| Crystal | System | Functional | Remark | Result |
|---|---|---|---|---|
| amorphous In-Ga-Zn-O (In:Ga:Zn = 3:1:1) | Ga atom (neighbours O at 1.83, 1.84 and 1.86 Å; H at 1.54 Å; nearest metal In at 2.94 Å; 1.54 Å from the defect) at an O vacancy with one H 3.4 Å away (charge -1; as H on metal; the missing O was bonded to 2 In, 1 Ga and 1 Zn; the metals nearest to the vacant site are In at 1.9 Å, In at 1.9 Å, In at 2.5 Å, Zn at 2.5 Å and Ga at 3.3 Å) | r2SCAN meta-GGA | such values missed their lab check; a learned potential made the glass; metals trap two of the electrons, and in HSE06 such forms are almost never as stable as charge +1; the sign means little, as η is near 1 | quadrupole coupling C_Q of ⁷¹Ga 18.7 MHz; field-gradient asymmetry η 0.90 |
| amorphous Ga-Zn oxide (Ga:Zn = 5:1) | Ga atom (bonded to 4 O; 2.31 Å from the defect) at an O vacancy (charge +2; the missing O was bonded to 3 Ga; nearest metals Ga at 1.9 Å, Ga at 2.2 Å, Ga at 2.3 Å, Ga at 3.0 Å and Ga at 3.5 Å) | LAK on r2SCAN geometries | such values missed their lab check; a learned potential made the glass | quadrupole coupling C_Q of ⁷¹Ga 10.2 MHz |